Simulation summary

NiGeO3 (space group R-3, No. 148) was studied in HSE06 hybrid DFT, where its density equals 6.202 g/cm3, its mean nearest-neighbour (NN) spacing equals 1.890 Å, its lattice parameter a equals 4.921 Å, its lattice parameter c equals 13.74 Å and its average distance from the Ge site to its 6 nearest neighbors equals 1.901 Å. Cs2SnCl2At2 (space group I4/mmm, No. 139) was studied in SCAN, where its V/N equals 43.5 Å³/atom.